Compound & Case & Theory & Remark & IR intensity per cell summed over both in-plane directions [km/mol] \\
\hline
hydroxylated α-cristobalite SiO$_{2}$(101) (single silanols, 4.9 OH/nm²) & band of the antisymmetric Ir-C stretch of CH bonded to two C and Ir (mixed with the skeletal bend at CH bonded to two C and Ir; one mode per cell) at the reacting site after the step O-H* + Ir(MeCp)(chd) → O-Ir(chd)* + MeCpH (chd = 1,3-cyclohexadiene), 1.6 nm² per periodic cell & PBEsol & not checked against measurements; the product may have lower forms; rough, from few k-points & 8.2 \\